Simulation summary

* PtRu (110) surface (No. 129), 5.7 Å film: HSE (remark: doubtful: it includes the strain energy of another functional's geometry) surface energy 2.76 J/m²
* Bi2Pd4Ca3 (110) surface (No. 12), 8.4 Å film: HSE (remark: doubtful: it includes the strain energy of another functional's geometry) surface energy 0.83 J/m²
* HfCoNiIn (F-43m), (110) surface, 6.6 Å film: r²SCAN (remark: doubtful) surface energy 1.89 J/m²
* Bi2ZnLa6 (10-10) surface (No. 189), 7.5 Å film: GGA-PBEsol surface energy 0.93 J/m²
* Co2Al3 (R-3m), (10-11) surface, 4.7 Å film: r²SCAN+rVV10 (remark: doubtful: it includes the strain energy of another functional's geometry) surface energy 1.70 J/m²
* V2GeO6 (100) surface (No. 12), 20.6 Å film: GGA-PBEsol surface energy 0.47 J/m²
* Al3AgY4 (110) surface (No. 123), 7.5 Å film: HSE (remark: doubtful: it includes the strain energy of another functional's geometry) surface energy 1.18 J/m²
* Zn2Ag8Sc (110) surface (No. 12), 11.9 Å film: optPBE-vdW (remark: doubtful: it includes the strain energy of another functional's geometry) surface energy 1.14 J/m²
* SnCr2Ag2S6 (110) surface (No. 12), 10.3 Å film: MACE-MPA-0 (machine-learned potential) surface energy 0.53 J/m²
* Cu2Rh (0001) surface (No. 164), 18.8 Å film: HSE12s (remark: doubtful: it includes the strain energy of another functional's geometry) surface energy 1.39 J/m²
* Mn3Ta2Si (10-10) surface (No. 194), 8.3 Å film: GGA-PBEsol surface energy 3.44 J/m²
* BiSnPt2 (11-20) surface (No. 187), 6.4 Å film: AM05 (remark: doubtful: it includes the strain energy of another functional's geometry) surface energy 1.04 J/m²
* HgP2 (100) surface (No. 33), 4.9 Å film: SevenNet-l3i5 (machine-learned potential) surface energy 0.19 J/m²
* Al2Ni3Co2 (100) surface (No. 12), 11.2 Å film: MEAM (force field) surface energy 2.07 J/m²
* CoNbGe (001) surface (No. 62), 7.1 Å film: GGA-PBEsol surface energy 2.95 J/m²
* MoNbN (100) surface (No. 129), 9.2 Å film: HISS (remark: doubtful: it includes the strain energy of another functional's geometry) surface energy 3.55 J/m²
* AuRb3I2 (100) surface (No. 139), 10.2 Å film: HSE surface energy 0.16 J/m²
* Ni2La3Ge2 (100) surface (No. 71), 10.6 Å film: GGA-PBEsol surface energy 1.18 J/m²
* Hf3O (11-20) surface (No. 182), 8.3 Å film: MACE-MPA-0 (machine-learned potential) surface energy 2.13 J/m²
* Ni3Cu2Ga (Cmmm), (010) surface, 10.9 Å film: GGA-PBEsol surface energy 2.31 J/m²
* VBaF6 (11-20) surface (No. 166), 3.7 Å film: HISS (remark: doubtful: it includes the strain energy of another functional's geometry) surface energy 0.24 J/m²
* InAg4Au (100) surface (No. 65), 4.1 Å film: GGA-PBEsol surface energy 1.06 J/m²
* GaZn4Au (110) surface (No. 123), 7.3 Å film: HISS (remark: doubtful: it includes the strain energy of another functional's geometry) surface energy 0.47 J/m²
* NaScGe2O6 (C2/c), (001) surface, 8.0 Å film: HISS (remark: doubtful: it includes the strain energy of another functional's geometry) surface energy 1.30 J/m²
* Ga4Ba3Si2 (110) surface (No. 12), 16.2 Å film: HSE (remark: doubtful: it includes the strain energy of another functional's geometry) surface energy 0.82 J/m²
* TlLaSeTe (11-20) surface (No. 160), 8.9 Å film: r²SCAN surface energy 0.52 J/m²
* SnBi2FeO6 (010) surface (No. 14), 9.0 Å film: r²SCAN+rVV10 (remark: doubtful: it includes the strain energy of another functional's geometry) surface energy 0.99 J/m²
* ordered In0.75Al0.25As (11-20) surface (No. 156), 6.3 Å film: HISS (remark: doubtful: it includes the strain energy of another functional's geometry) surface energy 0.62 J/m²
* Zr2PdZn2 (P4/mbm), (101) surface, 10.0 Å film: OFR2 (remark: doubtful: it includes the strain energy of another functional's geometry) surface energy 1.81 J/m²
* CoPuC2 (010) surface (No. 38), 6.7 Å film: GGA-PBEsol (remark: doubtful) surface energy 2.58 J/m²
* Sn2NiCu2Au (100) surface (No. 12), 6.5 Å film: HSE (remark: doubtful: it includes the strain energy of another functional's geometry) surface energy 0.87 J/m²
* PdRu4Si5 (110) surface (No. 123), 6.2 Å film: r²SCAN+SOC (remark: doubtful: it includes the strain energy of another functional's geometry) surface energy 1.44 J/m²